{"compound": "diamond cubic silicon", "system": "H interstitial complexed with an O interstitial, charge +1, Cs symmetry, local vibrational mode: the 2nd highest of 4, shared by the defect's O and H", "method": "RPBE at r2SCAN's lattice", "vibrational wavenumber in the harmonic approximation using a cell with 64 sites and a single k point [cm-1]": 1115}